First-principles data

r2SCAN+U predicts that tetragonal MnSnGeO6(100) surface (P42nm, No. 102) (top layer 2 O, then O) has a Δz of surface O (positive away from the slab center) of 0.10 angstrom.
HSE06 hybrid DFT gives Zn vacancy in Mg3ZnO4 (Cmmm) (remark: further charges may be stable) an ε(+2/-1) − Ev of 0.52 eV, an Ec − ε(+2/-1) of 4.77 eV, an ε(-1/-2) − Ev of 0.76 eV and an Ec − ε(-1/-2) of 4.53 eV.
r2SCAN meta-GGA gives cubic Co2NbSn (Fm-3m, No. 225) a site-projected magnetic moment of Co of 1.45 Bohr magnetons and a site-projected magnetic moment of Nb of 0.20 Bohr magnetons.
HSE06 hybrid DFT predicts that the point defect N_O in MgO (remark: shallow levels aren't counted) has a most negative stable charge state of -1 e.
r2SCAN meta-GGA predicts that the dilute limit of Co doping in Heusler ScPd2Ga (remark: it replaces Pd) has a solution enthalpy at the solid solubility limit of 0.24 eV, a volume change of -3.6 Å³ per solute atom and a solute magnetic moment of 1.7 Bohr magnetons.
HSE06 hybrid DFT predicts that a Sn_Ga-N_i pair in GaN has a binding energy Eb (Fermi level at the valence band maximum, positive = bound) of -1.26 eV, a binding energy Eb (Fermi level in the middle of the gap, positive = bound) of -0.63 eV, a binding energy Eb (Fermi level at the conduction band minimum, positive = bound) of 0.53 eV and a binding energy Eb (neutral pair from neutral constituents, positive = bound) of 1.13 eV.
r2SCAN+rVV10 with HSE06 band edges gives Se vacancy in La10Se19 (P42/n) (site 8g at 0.07 0.61 0.75) (remark: further charges may be stable) a ZPL (e⁻ capture at q = +2) of 0.59 eV, a lattice relaxation energy for electron capture by the +2 charge state of 0.69 eV, an average phonon energy ⟨ħω⟩ for electron trapping at a defect of charge +2 of 8 meV, a lower bound on the HR factor for electron capture at charge +2 of 84.0 and a classical barrier for nonradiative electron capture in the +2 charge state of 0.00 eV.
r2SCAN+U predicts that the (101) surface of CaFe2O4 (Pnma) (ending in O (out of FeO) over O, Fe (out of FeO) and Ca) has a surface energy of 1.36 J m⁻².
DD-RSH-CAM gives the point defect V_P in monoclinic ordered CdSiAs0.5P1.5 (C2, No. 5) (Wyckoff position 4c at (0.25, 0.24, 0.3)) (remark: further charges may be stable) an ε(+3/+1) − Ev of 0.14 eV, an Ec − ε(+3/+1) of 1.79 eV, an ε(+1/0) − Ev of 0.86 eV, a donor ionization energy (+1/0) of 1.08 eV, an acceptor ionization energy (0/-1) of 0.97 eV and an Ec − ε(0/-1) of 0.96 eV.
r2SCAN with HSE06 band edges gives the point defect V_H in monoclinic NaCaSiO3(OH) (P21, No. 4) an ε(+1/0) − Ev of 0.90 eV, a donor ionization energy (+1/0) of 5.39 eV, an acceptor ionization energy (0/-1) of 1.54 eV and an Ec − ε(0/-1) of 4.75 eV.
r2SCAN meta-GGA predicts that hexagonal LaNiP(10-14) surface (P63/mmc, No. 194) (top layer NiP, then 2 La) has a Δz of surface P (positive away from the slab center) of -0.24 angstrom and a Δz of surface Ni (positive away from the slab center) of -0.39 angstrom.
HSE06 hybrid DFT predicts that orthorhombic HgZn2S3(010) surface (Fdd2, No. 43) (top layer HgZnS2, then S, from the bulk band edges) has an ionization potential (IP) of 6.57 eV.
r2SCAN meta-GGA gives the dilute limit of Al doping in trigonal Mo2C (P-31m, No. 162) (remark: it replaces Mo; with a chemical potential of -0.02 eV for the replaced atom) a ΔH_sol (elemental solute reference) of 0.12 eV.
r2SCAN meta-GGA predicts that a dilute Si solute in stannite Cu2HgSnSe4 (I-42m) (remark: it replaces Sn; with a chemical potential of -0.57 eV for the replaced atom) has a ΔH_sol (elemental solute reference) of -0.58 eV.
HSE06 hybrid DFT predicts that the point defect S_i in chalcopyrite AgGaS2 (I-42d, No. 122) has a ZPL (e⁻ capture at q = +1) of 1.92 eV, a lattice relaxation energy for electron capture by the +1 charge state of 0.31 eV, an average phonon energy ⟨ħω⟩ for electron trapping at a defect of charge +1 of 43 meV, a lower bound on the HR factor for electron capture at charge +1 of 7.3, a classical barrier for nonradiative electron capture in the +1 charge state of 2.08 eV and a peak emission energy Eem for electron capture at charge +1 (if radiative) of 1.61 eV.
HSE06 hybrid DFT predicts that the point defect S_i in orthorhombic ordered Hg0.75Cd0.25S (Pmn21, No. 31) (remark: further charges may be stable) has an ε(+4/+2) − Ev of 0.09 eV, an Ec − ε(+4/+2) of 0.80 eV, an ε(+2/0) − Ev of 0.60 eV and an Ec − ε(+2/0) of 0.29 eV.
r2SCAN+U+rVV10 predicts that triclinic BeInVF6 (P1, No. 1) has a computed energy band gap of an isolated layer of 1.87 eV and a computed minimum spin-conserving direct band gap of the monolayer of 1.88 eV.
r2SCAN meta-GGA gives the neutral point defect V_Ti in tetragonal Sr2Ti2Sb2OF2 (I4/mmm, No. 139) (Ti-rich regime) an E_form of 2.42 eV.
r2SCAN+rVV10 with HSE06 band edges gives Br on Se's site in In4Se3 (Pnnm) (site 4g at 0.34 0.42 0, in the growth that favours it most) a formation energy in the +1 charge state with the Fermi level at the valence band maximum of -0.21 eV and a formation energy in the 0 charge state with the Fermi level at the valence band maximum of 0.38 eV.
r2SCAN+rVV10 predicts that rhombohedral BiInTe2(10-11) surface (R3m, No. 160) (top layer half a plane of Bi, then In) has a work function of 3.60 eV.
r2SCAN with HSE06 band edges predicts that P vacancy in In3AlP4 (P-43m) (remark: further charges may be stable) has a spectral width of the emission at T = 300 K (h⁺ capture, initial q = -1) of 0.37 eV.
RPA+ on r2SCAN's orbitals predicts that Zr migration by the interstitial mechanism in ZnSe (zinc-blende, charge +1, unpaired electrons: 3) (remark: The search reached its limit of time before it had tried every likely hop, so a lower path is likelier than usual; If the spin changes on the way, to 1 unpaired electrons, the barrier in r2SCAN could be as low as 0.78 eV; this method missed its lab check) has a three-dimensional diffusion barrier of 1.66 eV.
r2SCAN meta-GGA predicts that monoclinic CaBi2RhO6(001) surface (P21/c, No. 14) (top layer BiO, then BiO and, on the other side, top layer O, then O and CaRh) has a mean surface excess energy per unit area of 0.77 J m⁻² and a mean tensile surface stress averaged over in-plane directions of 0.6 N/m.
r2SCAN with HSE06 band edges gives F on O's site in Ca3Al3NbSi2O14 (P321) (site 2d at 1/3 2/3 0.78) (remark: further charges may be stable) a zero-phonon energy for hole capture at a centre of charge 0 of 4.35 eV, a reorganization energy for hole capture by the q = 0 defect of 1.34 eV, an average phonon energy for hole capture in charge state 0 of 66 meV, a lower limit of the Huang-Rhys parameter for hole capture at q = 0 of 20.2, a classical activation barrier to radiationless hole capture at a centre of charge 0 of 1.71 eV and an emission peak energy for radiative hole capture in charge state 0 of 3.02 eV.
r2SCAN meta-GGA predicts that a Cl_O-Mg_Ga pair in β-Ga2O3 (C2/m, No. 12) has an ε(+1/0) − Ev of -0.08 eV.
HSE06 hybrid DFT predicts that a random alloy of As2S0.75Se2.25 (P21/c) has a computed E_gap of 2.14 eV.
r2SCAN meta-GGA predicts that a self-trapped hole in pyrochlore Sc2Si2O7 (Fd-3m) has a polaron stabilization energy of 0.56 eV, a height of the level above the top of the valence band of 1.68 eV and an energy cost of the lattice distortion of 1.12 eV.
r2SCAN with HSE06 band edges gives the point defect V_Zn in monoclinic Ba2ZnO3 (C2/c, No. 15) (under the most favorable growth conditions for the defect) (remark: further charges may be stable) a formation energy with the Fermi level at midgap of 0.45 eV.
r2SCAN with HSE06 band edges gives Cd on Na's site in NaCdAs (Pnma) (in the growth that favours it most) a formation energy with the Fermi level at midgap of 0.23 eV.
r2SCAN meta-GGA predicts that tetragonal NdBi2O4Cl(114) surface (P4/mmm, No. 123) (top layer BiO2, then NdCl) has a surface energy of 0.77 J m⁻².
r2SCAN meta-GGA predicts that the (001) surface of MnSnSb2O8 (Cmmm) (ending in MnO2 over SbO2) has a work function of 4.94 eV.
r2SCAN+rVV10 predicts that monoclinic VPS4(001) surface (C2/m, No. 12) (top layer 2 S, then S, from the bulk band edges) has an ionization potential (IP) of 5.87 eV.